First-principles data

[Stillinger-Weber (force field)] Cd2Zn5S5Te2 (#160): bulk modulus K = 90 GPa
[DFT (r2SCAN)] MgPt5 (Cmmm): cell volume per atom = 15.2 Å³/atom
[rev-vdW-DF2] MgNi2In (#123): E_form = -0.20 eV per atom
[r2SCAN+D3(BJ)] wurtzite magnesium selenide (#186), uniaxially strained by +1.5% along [1-100]: theoretical band gap Eg = 3.32 eV; vs observed: unstrained MgSe (zinc blende, F-43m): band gap = 4.05 eV (300 K)
[DFT (LDA)] half-Heusler ZrCoAs: me* = 2.27 m0
[DFT (r2SCAN)] BaPdSi2Ge (#42): DOS within ~0.4 eV of EF = 0.327 states/eV per atom, highest Γ-point phonon frequency of the simulation cell = 330.4 cm⁻¹, ΔE_mix vs. I4mm BaPdSi3 and I4mm BaPdGe3 = 4.779 meV atom⁻¹
[DFT (r2SCAN)] wurtzite BeO (P63mc), -1% biaxial strain in the (10-10) plane (remark: without LO-TO splitting): highest-frequency Γ mode without LO–TO splitting = 907 cm⁻¹; vs observed: unstrained BeO (bromellite, P63mc): highest zone-centre phonon = 1097 cm⁻¹ (Raman)
[DFT (r2SCAN)] CoAgNi4Ga2 (#139): DOS within ~0.4 eV of EF = 0.546 states/eV per atom, DOS spin polarization near EF = -40.77 %, highest Γ-point phonon frequency of the simulation cell = 296.6 cm⁻¹, maximum local spin moment = 1.971 μB, ΔE_mix vs. P4/mmm CoNi2Ga and P4/mmm AgNi2Ga = 28.06 meV atom⁻¹
[DFT (r2SCAN)] BaAu2P4 (#70), under biaxial strain of +2% in the (010) plane, other dimensions fixed: strain energy = 5.885 meV atom⁻¹, direction-averaged in-plane stress σip (positive for tension) = 1.930 GPa
[DFT (PBEsol)] FrAu2CuTe2 (#12) (remark: doubtful): hole conductivity effective mass (directional harmonic mean) = 0.454 m0
[DFT (r2SCAN)] Mg2ZrTiN4 (#10): E_form = -1.55 eV per atom
[DFT (PBEsol)] Mg5Li (#189), lattice fixed to that of Mg5Zn: ρ0 × λ (∥ c) = 11.35 10⁻¹⁶ Ω m²
[SOGGA11] RhPdAs (#129): DOS within ~0.2 eV of EF = 0.159 states/eV per atom, arithmetic mean of the Voigt and Reuss shear moduli = 45.86 GPa, Young's modulus (Voigt–Reuss–Hill average) = 124.8 GPa, elastic stiffness c11 = 205.0 GPa, elastic stiffness c12 = 120.9 GPa, elastic stiffness c13 = 104.8 GPa
[DFT (PBEsol)] CaZrP2O8 (#12): lowest zone-centre optic mode frequency (negative when imaginary) = 45.57 cm⁻¹, mean electronic dielectric constant ε∞ = 3.182, directionally averaged long-wavelength refractive index = 1.784
[vdW-DF] Cs2MoO2S2 (#15), -3.6% biaxial strain parallel to (001): strain energy = 10.51 meV atom⁻¹, direction-averaged in-plane stress σip (positive for tension) = -1.614 GPa
[rVV10] AuC2N3 (#63), -1.2% biaxial strain parallel to (001): theoretical band gap Eg = 2.03 eV